DFT results

[rev-vdW-DF2] surface reaction CH2N_ads → HCN_ads + H_ads on single-crystal Cu(111) (remark: not checked against measurements): reaction energy (each species adsorbed separately) = 0.57 eV
[optB88-vdW//rev-vdW-DF2] dissociation of adsorbed CH2NH2 into adsorbed CHNH2 and H on the Ni/Si-terminated NiSi(111) surface (remark: not checked against measurements): reaction energy (each species adsorbed separately) = -0.12 eV
[optB88-vdW//rev-vdW-DF2] splitting of surface-bound CH2CHCCH into surface-bound CH2CHCC and one hydrogen adatom on the (001) face of beta-Mo2N terminated by molybdenum and nitrogen (remark: not checked against measurements; the program warned about an electronic state): reaction energy (each species adsorbed separately) = 0.04 eV
[RPBE//rev-vdW-DF2] the reaction BHCl2* → BHCl* + Cl* on Rh(211) (remark: not checked against measurements): reaction energy (each species adsorbed separately) = -0.84 eV
[RPBE//r2SCAN+rVV10] clean (100)-oriented TiN surface, reaction Zr(NMe2)4 → C8H23N4Zr* + H* (by C-H scission, with the H going to the surface's N; Zr(NMe2)4 = tetrakis(dimethylamido)zirconium), lateral cell area: 1.16 nm² (remark: not checked against measurements): reaction energy (from the separated reactants to the adsorbed products) = 1.91 eV
[RPBE//r2SCAN+rVV10] β-Si3N4(0001) terminated with 6.0 NH2/nm² and 6.0 NH/nm², etch step (*N)2(*NH)SiF + SF4(g) → (*N)2SiF2 + *NH(SF3) (SF4 breaking the Si-N back bond (to *NH)), lateral cell area of 1.50 nm² (remark: not checked against measurements): reaction energy (from the separated reactants to the product) = 5.06 eV
[rev-vdW-DF2//r2SCAN+rVV10] Ru(0001) (clean surface), reaction Ru(EtCp)(dmpd) → C14H19Ru* + H* (by C-H scission; Ru(EtCp)(dmpd) = (2,4-dimethylpentadienyl)(ethylcyclopentadienyl)ruthenium) at a full inhibitor layer of pyridine (bound by pyridine → pyridine*; 2.5 per nm²), less one molecule per cell,, lateral cell area: 1.57 nm² (remark: not checked against measurements): reaction energy (from the separated reactants to the adsorbed products) = -1.43 eV
[r2SCAN+rVV10] otherwise H-covered Si(110), reaction Br* + H* → HBr(g) (recombinative desorption) at two top atoms that surface each other across a trough (Si-Br and Si-H), 1.25 nm² cell (remark: not checked against measurements): reaction energy (to the separated products) = 3.17 eV, reaction energy (to the adsorbed products, before desorption) = 2.86 eV, desorption energy of the gaseous product = 0.31 eV
[r2SCAN+rVV10//rev-vdW-DF2] reaction Al(C2H5)2(acac)* → Al(C2H5)(acac)* + C2H5* on Al/Sc-terminated Al3Sc(111), acac: acetylacetonate (remark: this method puts whole depositions too far uphill): reaction energy (each species adsorbed separately) = -0.27 eV
[r2SCAN+rVV10//rev-vdW-DF2] surface reaction SiH3Cl_ads → SiH2Cl_ads + H_ads on single-crystal Mo(110) (remark: not checked against measurements): reaction energy (each species adsorbed separately) = -0.43 eV
[rev-vdW-DF2] SiH3SiH(a) → SiH3(a) + SiH(a) at the Si-terminated MoSi2(112) surface, tetragonal polymorph (remark: not checked against measurements; the surface itself rearranges): reaction energy (each species adsorbed separately) = -0.31 eV
[RPBE//rev-vdW-DF2] decomposition of surface-bound SiH2CH3 to surface-bound CH3 and SiH2 on silicon-terminated C54-TiSi2(111) (remark: not checked against measurements): reaction energy (each species adsorbed separately) = 0.34 eV